Calculated properties

PBEsol ΔSCF on HSE06 geometries predicts that a Hf atom (bonded to 6 O at 2.07 to 2.53 Å and 1 Hf at 3.24 Å; 1.7 Å from the defect's centre; 1.4 Å into the monoclinic HfO2 from the interface) at an O vacancy (charge 0; 0.7 Å into the monoclinic HfO2 from the interface) in a stack of HfO2 (monoclinic, (001) orientation) on SiO2 (amorphous) (remark: atoms' shifts narrowly missed their lab check; one small model of the interface; the frozen core made Hf's shifts 21% too large in test molecules) has a Hf 4f BE shift vs. the mean BE inside defect-free m-HfO2 of -0.47 eV, a Hf 4f initial-state BE shift relative to the average for atoms inside pristine monoclinic HfO2 of -0.19 eV and a final-state (screening) contribution to the Hf 4f binding-energy shift with respect to the mean peak position inside the monoclinic HfO2 without the defect of -0.28 eV. HSE06 ΔSCF gives a Hf atom (bonded to 5 O at 1.93 to 2.13 Å; 2.1 Å from the defect's centre; 1.5 Å into the amorphous HfO2 from the interface) at an O vacancy (charge 0; 0.5 Å into the amorphous In3GaZn2O8 from the interface) in a stack of amorphous HfO2 on amorphous In3GaZn2O8 (remark: atoms' shifts narrowly missed their lab check; one small model of the interface; the frozen core made Hf's shifts 21% too large in test molecules) a Hf 4f binding energy shift relative to the average inside the defect-free amorphous HfO2 of -0.21 eV. PBEsol ΔSCF on r²SCAN geometries predicts that a Hf atom (bonded to 4 O at 2.02 to 2.22 Å and 1 Ti at 3.09 Å; 1.8 Å from the defect's centre; 2.5 Å into the monoclinic HfO2(001) from the electrode's outer plane) at an O vacancy (0.9 Å outside the electrode's outer plane) in a stack of metal-insulator-metal stack of monoclinic (001) HfO2 with (111) TiN electrodes (remark: atoms' shifts narrowly missed their lab check; one small model of the interface; without the defect, a final state screened by an electron from the metal, up to 1 eV under the poorly screened one; the frozen core made Hf's shifts 21% too large in test molecules) has a Hf 4f BE shift vs. the same atom without the defect of 0.08 eV, a Hf 4f ΔBE, initial-state part (with defect minus without, same atom) of 0.21 eV and a screening part of the defect-induced Hf 4f core-level shift (same atom, with vs. without the defect) of -0.13 eV. PBEsol ΔSCF on HSE06 geometries predicts that a Hf atom (bonded to 6 O at 2.10 to 2.20 Å; 2.1 Å from the defect's centre; 3.6 Å into the orthorhombic Hf0.5Zr0.5O2 from the interface) at an O vacancy (charge 0; 4.5 Å into the orthorhombic Hf0.5Zr0.5O2 from the interface) in a stack of o-Hf0.5Zr0.5O2(100)/a-SiO2 heterostructure (remark: atoms' shifts narrowly missed their lab check; one small model of the interface; the alloy is an ordered stand-in; the frozen core made Hf's shifts 21% too large in test molecules) has a Hf 4f BE shift vs. the same atom without the defect of -0.31 eV, a Hf 4f ΔBE, initial-state part (with defect minus without, same atom) of 0.12 eV and a screening part of the defect-induced Hf 4f core-level shift (same atom, with vs. without the defect) of -0.43 eV.